{"formula": "2H-WSe2 (P63/mmc) with Cl on 6.25% of the Se sites (2.0×10²¹ cm⁻³)", "case": "bulk layered crystal, periodic array of neutral dopants, at the undoped r2SCAN+rVV10 lattice, no spin-orbit coupling", "xc": "r2SCAN on r2SCAN+rVV10 geometries", "remark": "the same calculation in HSE06 missed its lab check", "m*e,opt of the undoped host in the RBA at matched carrier density [mₑ]": 0.635, "unscreened plasma frequency ħω_p (rigid-band model of the undoped host, same electron density) [eV]": 2.09}